First-principles data

Formula & Space group & Case & expt. & Functional & Remark & Result \\
\hline
monoclinic Sr$_5$B$_3$O$_9$F & Cm & - & - & HSE & - & calculated band gap 5.52 eV \\
tetragonal BaTiO3 & P4mm & +2.4% uniaxial strain along [110] & unstrained BaTiO3 (P4mm): electronic permittivity = 5.4; unstrained BaTiO3 (perovskite, P4mm): refractive index = 2.4 & GGA-PBEsol & - & lowest optical phonon at the zone centre (negative if imaginary) -194.9 cm⁻¹; mean electronic relative permittivity 6.430; long-wavelength refractive index (mean over directions) 2.536 \\
stannite SnHgCu$_2$Se$_4$ & - & under biaxial strain of +2.4% in the (001) plane & - & GGA-PBEsol & - & reflectance at 589 nm 29.29 %; refractive index at 589 nm 2.869; extinction coefficient at 589 nm 1.123; refractive index at 193 nm 1.877; extinction coefficient at 193 nm 1.964 \\
orthorhombic Ga$_6$Ti$_5$ & Cmmm & - & - & r²SCAN & - & energy of formation -0.46 eV/atom \\
orthorhombic AlCuNi & Imma & at a pressure of 4.5 GPa & - & rVV10 & - & density of states within about 0.2 eV of the Fermi level 0.509 states/eV per atom \\
orthorhombic Ba$_4$TeSI$_2$ & Imma & - & - & HSE & doubtful: it includes the strain energy of another functional's geometry & energy of formation -1.85 eV/atom \\
CsCl3 & R-3m & - & - & PET-OMAD-S (machine-learned potential) & - & lowest optical phonon at the zone centre (negative if imaginary) 40.62 cm⁻¹ \\
MgVF6 & C2/m & -2% biaxial strain in the (100) plane & - & GGA-PBEsol & - & net moment 0.12 μB/atom \\
trigonal ordered Co$_3$NiSi$_{0.5}$Ge$_{1.5}$ & P3m1 & - & - & r²SCAN & - & density of states within about 0.4 eV of the Fermi level 0.828 states/eV per atom; spin polarisation near the Fermi level -39.39 %; largest spin moment on one atom 1.503 μB \\
triclinic C$_6$H$_8$Al$_2$O$_4$ & P$\bar{1}$ & - & - & rVV10 & - & volume 9.8 Å³/atom \\
tetragonal In$_2$Cu$_2$NiAuTa$_2$ & P$\bar{4}$m2 & - & - & GGA-PBEsol & - & bulk modulus 171 GPa \\
hexagonal tungsten carbide & P$\bar{6}$m2 & +1.5% axial strain in the [11$\bar{2}$0] direction & - & PET-OMat-S (machine-learned potential) & - & energy relative to the unstrained cell 4.364 meV/atom; uniaxial stress, positive in tension 8.746 GPa \\